{"compound": "barium zirconium nitride BaZrN₂", "space_group": "I4̄2d, No. 122", "method": "PET-OMat-S (machine-learned potential)", "lowest optical phonon at the zone centre (negative if imaginary) [cm⁻¹]": 99.74}
{"compound": "sodium lutetium oxide NaLuO₂", "space_group": "P6₃/mmc, No. 194", "method": "PET-OMAD-S (machine-learned potential)", "lowest optical phonon at the zone centre (negative if imaginary) [cm⁻¹]": 49.85}